First-principles data

amorphous SiO2 with 4.1 OH per nm², reaction O-H* + Ru(EtCp)2 → O-Ru(EtCp)* + EtCpH (Ru(EtCp)2 = bis(ethylcyclopentadienyl)ruthenium) at a full inhibitor layer of (3-aminopropyl)triethoxysilane (bound by APTES + H* → SiC7H18NO2* + C2H6O; 1.4 per nm²), less one molecule per cell,, 1.45 nm² cell, gas at 10 Pa by transition-state theory on optB88-vdW//r2SCAN+rVV10 (remark: not checked against measurements; one patch of a glass that a learned potential made; the slab has a lower form; with estimated vibrations) -> lg(r_net / s⁻¹) per site, competing pathways excluded, T = 150 °C -16.4, lg(r_net / s⁻¹) per site, competing pathways excluded, T = 250 °C -11.9
bare W(110), reaction Hf(NEtMe)4 → C12H31HfN4* + H* (by C-H scission; Hf(NEtMe)4 = tetrakis(ethylmethylamido)hafnium) at a full inhibitor layer of aniline (bound by aniline → C6H6N* + ½ H2; 2.7 per nm²), less one molecule per cell,, 1.48 nm² cell, gas at 10 Pa by transition-state theory on r2SCAN+rVV10 (remark: not checked against measurements; an unconfirmed saddle; assumes that the H is carried off; with estimated vibrations) -> lg(r_net / s⁻¹) per site, competing pathways excluded, T = 150 °C 2.7, lg(r_net / s⁻¹) per site, competing pathways excluded, T = 250 °C 0.8, lg(r_net / s⁻¹) per site, competing pathways excluded, T = 350 °C -0.5
amorphous HfO₂ with 6.7 OH/nm², reaction C6H6O3P* + H* → C6H6 + HO3P* at a full inhibitor layer of phenylphosphonic acid (bound by PhPO3H2 + OH* → PC6H5O3* + H* + H2O; 3.3 per nm²), cell footprint 1.19 nm² by transition-state theory on ωB97M-V//r2SCAN+rVV10 (remark: r2SCAN+rVV10 missed its lab check on layers' densities and losses; one patch of a glass that a learned potential made; other bonds change too; the loss may only thin the layer) -> lg(r_net / s⁻¹) per site, competing pathways excluded, T = 150 °C -19.0, lg(r_net / s⁻¹) per site, competing pathways excluded, T = 250 °C -12.9, lg(r_net / s⁻¹) per site, competing pathways excluded, T = 350 °C -8.7, lg(r_net / s⁻¹) per site, competing pathways excluded, T = 450 °C -5.7
a-Si₃N₄ slab terminated by NH₂ (4.3 nm⁻²) and NH (4.3 nm⁻²), reaction N-H* + MoCp2H2 → N-MoH(C5H5)2* + H2 (MoCp2H2 = bis(cyclopentadienyl)dihydridomolybdenum) at a full inhibitor layer of acetic acid (bound by AcOH + NH2* → C2H3O2* + NH3; 4.3 per nm²), surface cell area 1.16 nm², p = 10 Pa by transition-state theory on HSE06-D3(BJ)//r2SCAN+rVV10 (remark: not checked against measurements; a spectator ligand has slipped on or left its metal; an unconfirmed saddle; its edge-sharing tetrahedra may be unusually reactive; one patch of a glass that a learned potential made; the separated products may be too high; the slab has a lower form; with estimated vibrations) -> lg(r_net / s⁻¹) per site, competing pathways excluded, T = 150 °C -30.9, lg(r_net / s⁻¹) per site, competing pathways excluded, T = 250 °C -25.3, lg(r_net / s⁻¹) per site, competing pathways excluded, T = 350 °C -21.5